WSnTe4 (space group Imma), (110) surface, 8.4 Å film / r²SCAN / average distance from each atom to its closest neighbor: 2.702 angstrom / separation of the film's two opposite outermost atomic planes: 6.102 angstrom / separation of the closest pair of atoms: 2.582 angstrom
monoclinic ordered PdSe₁.₅S₀.₅ (space group P2₁) / PBE+rVV10L (remark: doubtful: it includes the strain energy of another functional's geometry) / enthalpy of formation: -0.26 eV per atom
HfZrS3O (space group Amm2) / SevenNet-0 (machine-learned potential) / bulk modulus: 96 GPa
tetragonal ordered AlAs₀.₅P₀.₅ (space group P4̄m2) / DFT-LDA / average volume per atom: 21.3 Å³ per atom